First-principles data

crystal & case & method & remark & result \\
\hline
Al at the coincidence interface of Ru(0001) with bcc Ta(110) & one solute atom per 0.76 nm², matched at 6:5 surface cells, rotated by 19.5°, Ta strained by 0.2% and -1.8% & RPBE & the same calculation in r2SCAN missed its lab check; an idealized interface, with no sites tried inside the Ta; the conductor would break within itself first & free-surface minus interface segregation energy per solute atom (Rice-Wang, negative = embrittling), with the solute on the Ta fracture surface 0.82 eV \\
Σ3 (112)[11̄0] symmetric tilt CSL boundary in CsCl-type RuAl with Al substituted by S & solute concentration at the boundary of 1 atom/0.87 nm² & r2SCAN & not checked against measurements; the host has moments that may be an artifact & solute-induced change in the work of separation per solute atom in the Rice-Wang model, lowest-energy site on either fracture surface (negative = embrittling) -1.86 eV; work of separation with solute minus that without, per area (solute at the most stable site of either fracture surface) -0.34 J/m^2; ΔE_seg,surf vs substitutional site in bulk RuAl, most stable site on either fracture surface, negative if bound -2.11 eV \\
Pt at the coincidence-site-lattice interface Cu(111)/bcc Ta(110) & interfacial solute density of one atom per 0.78 nm², 14:10 surface cells in coincidence at 10.2°, tantalum layer strained by 3.1% and -2.7% & PBEsol & the same calculation in r2SCAN missed its lab check; an idealized interface, with no sites tried inside the Ta; the conductor would break within itself first & free-surface minus interface segregation energy per solute atom (Rice-Wang, negative = embrittling), with the solute on the Cu fracture surface 0.60 eV \\
P substituting for Ni at the Σ5 (210)[001] symmetric tilt grain boundary in CsCl-type NiAl & one solute atom per 0.73 nm² & PBEsol & not checked against measurements & Rice-Wang change in work of separation per solute atom, solute left in its as-cleaved position (negative if embrittling) -1.28 eV \\
Ru_W substitutional defect at the (112) symmetric [11̄0]-tilt grain boundary in C11b WSi₂ & solute concentration at the boundary of 1 atom/0.82 nm² & RPBE & not checked against measurements & solute-induced change in the work of separation per solute atom in the Rice-Wang model, lowest-energy site on either fracture surface (negative = embrittling) -0.98 eV \\
S on the Al site at the metastable symmetric Σ5 [001] tilt boundary with (310) boundary plane in θ-CuAl₂ & solute concentration at the boundary of 1 atom/0.91 nm² & r2SCAN & not checked against measurements & Rice-Wang change in work of separation per solute atom, solute left in its as-cleaved position (negative if embrittling) 0.24 eV; change in the Griffith work of interfacial separation due to the solute (solute left at the site where cleavage finds it) 0.04 J/m^2; FS segregation energy of the solute from a substitutional site in bulk CuAl₂, solute remaining at the site exposed by cleavage (negative = bound) -1.53 eV \\
O at the (213̄1) twin boundary in hcp Ru & solute concentration at the boundary of 1 atom/0.93 nm² & PBEsol & only its sign in r2SCAN was checked against measurements & solute-induced change in the work of separation per solute atom in the Rice-Wang model, lowest-energy site on either fracture surface (negative = embrittling) -2.48 eV \\
P impurity at the Σ9 (221)[11̄0] symmetric tilt grain boundary in body-centered cubic Mo & solute concentration at the boundary of 1 atom/0.89 nm² & r2SCAN & only its sign was checked against measurements & solute-induced change in the work of separation per solute atom in the Rice-Wang model, lowest-energy site on either fracture surface (negative = embrittling) -0.53 eV; work of separation with solute minus that without, per area (solute at the most stable site of either fracture surface) -0.10 J/m^2 \\
Ti at the Σ11 (332)[1-10] symmetric tilt grain boundary in fcc Cu & one solute atom per 1.20 nm² & r2SCAN & only its sign was checked against measurements & Rice-Wang change in work of separation per solute atom, solute left in its as-cleaved position (negative if embrittling) 0.43 eV; change in the Griffith work of interfacial separation due to the solute (solute left at the site where cleavage finds it) 0.06 J/m^2 \\
interstitial F at the coincidence interface of tetragonal MoSi2(110) with β-Si3N4(0001) & one solute atom per 0.53 nm², matched at 3:1 surface cells, rotated by 29.9°, Si3N4 strained by 3.1% and 2.8% & r2SCAN & this method missed its lab check; an idealized interface, with no sites tried inside the Si3N4; the fracture surfaces are metastable & free-surface minus interface segregation energy per solute atom (Rice-Wang, negative = embrittling), with the solute on the MoSi₂ fracture surface -1.09 eV; change in ideal work of separation per unit area on solute segregation, solute remaining on the MoSi₂ surface -0.33 J/m^2 \\
Ag at the coincidence-site-lattice interface Ru(0001)/β-Si₃N₄(0001) & interfacial solute density of one atom per 1.58 nm², 25:3 surface cells in coincidence at 30°, Si₃N₄ side strained by 2.6% and 2.6% & RPBE & the same calculation in r2SCAN missed its lab check; an idealized interface, with no sites tried inside the Si3N4; includes a transfer of charge that parted faces wouldn't have & free-surface minus interface segregation energy per solute atom (Rice-Wang, negative = embrittling), with the solute on the Si₃N₄ fracture surface 0.24 eV \\
W_Co substitutional defect at the Σ11 (113) symmetric [11̄0]-tilt grain boundary in fluorite CoSi₂ & solute concentration at the boundary of 1 atom/0.94 nm² & PBEsol & not checked against measurements; the fracture surfaces are metastable & Rice-Wang change in work of separation per solute atom, solute left in its as-cleaved position (negative if embrittling) 0.68 eV \\
B at the coincidence interface of Cu(111) with Ru(0001) & one solute atom per 0.72 nm², matched at 13:12 surface cells, rotated by 16.1°, Ru strained by -2.7% and -2.7% & r2SCAN & this method missed its lab check; an idealized interface, with no sites tried inside the Ru; the conductor would break within itself first & free-surface minus interface segregation energy per solute atom (Rice-Wang, negative = embrittling), with the solute on the Ru fracture surface 0.13 eV; change in ideal work of separation per area, solute remaining on the Ru surface 0.03 J/m^2 \\
cobalt at the coincidence-lattice interface of copper (111) with the tantalum-terminated (0001) face of WC-type TaN & interfacial solute density of one atom per 0.66 nm², 4:3 surface cells in coincidence at 30°, TaN side strained by -0.6% and -0.6% & RPBE & the same calculation in r2SCAN missed its lab check; an idealized interface, with no sites tried inside the TaN; the conductor would break within itself first & free-surface minus interface segregation energy per solute atom (Rice-Wang, negative = embrittling), with the solute on the Cu fracture surface 0.53 eV \\
interstitial C at the coincidence interface of Si-terminated NiSi2(111) with Ti-terminated TiN(111) & interfacial solute density of one atom per 0.88 nm², 7:12 surface cells in coincidence at 10.9°, TiN side strained by -2.8% and -2.8% & r2SCAN & this method missed its lab check; an idealized interface, with no sites tried inside the TiN; the conductor would break within itself first & free-surface minus interface segregation energy per solute atom (Rice-Wang, negative = embrittling), with the solute on the TiN fracture surface -0.98 eV; change in ideal work of separation per unit area on solute segregation, solute remaining on the TiN surface -0.18 J/m^2 \\
Ta at the Mo(110)/TiN(001) coincidence interface & interfacial solute density of one atom per 0.84 nm², 12:10 surface cells in coincidence at 26.2°, TiN side strained by -1.9% and -4.1% & r2SCAN & this method missed its lab check; an idealized interface, with no sites tried inside the TiN; the fracture surfaces are metastable & free-surface minus interface segregation energy per solute atom (Rice-Wang, negative = embrittling), with the solute on the Mo fracture surface 0.01 eV; change in ideal work of separation per area, solute remaining on the Mo surface 0.00 J/m^2 \\